Calculated properties

Formula  Symmetry  Case  Functional  Remark  Result  experiment
Cr₂Co₂AlGa  Amm2  (1,1) superlattice  DFT (PBEsol)  -  magnetic moment 0.03 μB per atom  -
Mo₂RhCo  Pmmn  -  DFT (r2SCAN)  -  ΔEf 0.01 eV per atom  -
CaMgPb₂P₄  I4̄  (1,1) superlattice  hybrid DFT (HSE06)  -  calculated VBM–CBM gap 1.16 eV  -
Ba₂Mg₂BiSbH₂  P2₁/m  (2,2) superlattice  DFT (r2SCAN)  -  hole effective mass (harmonic mean over directions) 0.367 m_e  -
CdTiO₃  R3c  -  hybrid DFT (HSE06)  -  ΔEf -2.39 eV per atom  CdTiO3 (phase not stated): formation enthalpy -1231.8 kJ/mol (298 K)
YbNi₂As₂  I4/mmm  -  hybrid DFT (HSE06)  doubtful: it includes the strain energy of another functional's geometry  ΔEf -0.75 eV per atom  -
Cr3Ge  Pm-3n  -  RPA@r2SCAN  -  ΔEf -0.14 eV per atom  -
quaternary Heusler MnFeCoGa  -  (1,1) superlattice  DFT-LDA  -  near-Fermi-level density of states (DOS, window half-width ≈ 0.4 eV) 0.912 states/eV per atom; spin polarization near the Fermi level 69.46 %; maximum local spin moment 2.247 μB  -
ordered TaSi₀.₅Ge₁.₅  Amm2  -  DFT (r2SCAN)  -  atomic volume 15.7 Å³ per atom  -
Co₂CuSn  Amm2  -  SOGGA  doubtful: it includes the strain energy of another functional's geometry  ΔEf 0.01 eV per atom  -
Sn2MoWO8  Imm2  1 + 1 superlattice  DFT (r2SCAN)  -  ρ 7.489 g/cm^3; mean nearest-neighbor separation 2.013 Å; a-axis length 6.629 Å; unit-cell parameter b 6.685 Å; c 6.457 Å; mean nearest-neighbour (NN) distance of molybdenum for a coordination number of 6 2.088 Å  -
tetragonal NbRu  -  -  SG4  -  calculated VBM–CBM gap 0.00 eV  -
Zr2Ge  I4/mcm  -  PET-OMat-S (machine-learned potential)  -  elastic tensor component C44 96.49 GPa; largest normal-mode wavenumber at the simulation cell's Brillouin-zone center 246.1 cm^-1; Voigt-Reuss-Hill Poisson ratio ν_VRH 0.216; aggregate compressional wave velocity VP 5.748 km/s; S-wave velocity of the polycrystalline material 3.460 km/s; Debye temperature from elastic wave velocities 418.8 K  -
CuAuS2F2  P2/c  2 + 2 superlattice  r2SCAN+D3(BJ)  -  atomic volume 16.2 Å³ per atom  -
InSn  P6̄m2  (3,3) superlattice  DFT-LDA  -  near-Fermi-level density of states (DOS, window half-width ≈ 0.4 eV) 0.519 states/eV per atom  -
SrCaAg₂P₂  P3̄m1  -  AM05  -  ΔEf -0.76 eV per atom  -